r2SCAN gives α-B6O a magnetic moment per atom of 0.00 μB/atom. r2SCAN+U predicts that CdV4O9 in P4/n has a magnetic moment per atom of 0.00 μB/atom. HSE06 gives Ca3Si2C2 in Cmcm a magnetic moment per atom of 0.00 μB/atom. HSE06 predicts that CaZn2Ti2Ta2O12 in P-1 has a magnetic moment per atom of 0.00 μB/atom. r2SCAN+rVV10 gives LaBe2B3O8 in P1 a magnetic moment per atom of 0.00 μB/atom. r2SCAN predicts that Li2Mg2SiTe in R-3m has a magnetic moment per atom of 0.00 μB/atom. PBEsol gives In5Se2S4 in C2/m a magnetic moment per atom of 0.00 μB/atom. r2SCAN gives Ba2Sn17 in Fd-3m a magnetic moment per atom of 0.00 μB/atom. r2SCAN predicts that InGa12AlN14 in P3 has a magnetic moment per atom of 0.00 μB/atom. r2SCAN gives BaAu6O4 in Fm-3m a magnetic moment per atom of 0.00 μB/atom. r2SCAN predicts that TiW7 in P4/mmm has a magnetic moment per atom of 0.00 μB/atom. r2SCAN gives Mg4B7F in P-3m1 a magnetic moment per atom of 0.00 μB/atom. SCAN predicts that tetragonal rutile VO2 has a magnetic moment per atom of 0.00 μB/atom. r2SCAN gives ZnSiO3 ilmenite a magnetic moment per atom of 0.00 μB/atom. r2SCAN+U predicts that CoCrB2O6 in C2/c (remark: the magnetic order is undecided) has a magnetic moment per atom of 0.30 μB/atom. rev-vdW-DF2 predicts that In3Te4 in R-3m has a magnetic moment per atom of 0.00 μB/atom. HSE06+D3 predicts that MgMo2(OH)Te4Cl in P3m1 has a magnetic moment per atom of 0.00 μB/atom. r2SCAN+rVV10 predicts that Sc2Ge2Se5 in P-3m1 has a magnetic moment per atom of 0.00 μB/atom. rev-vdW-DF2 predicts that vulcanite CuTe in Pmmn has a magnetic moment per atom of 0.00 μB/atom. r2SCAN gives MgAl2GeAs4 in Pmn21 a magnetic moment per atom of 0.00 μB/atom. r2SCAN gives CaLu4Hf3N8 in R-3m a magnetic moment per atom of 0.00 μB/atom. r2SCAN gives AlTi3N4 in Pm-3m a magnetic moment per atom of 0.00 μB/atom. r2SCAN gives Ba7Ru8O24 in Pm-3m (remark: the magnetic order is undecided) a magnetic moment per atom of 0.48 μB/atom. r2SCAN predicts that GeO2 in I41/amd has a magnetic moment per atom of 0.00 μB/atom.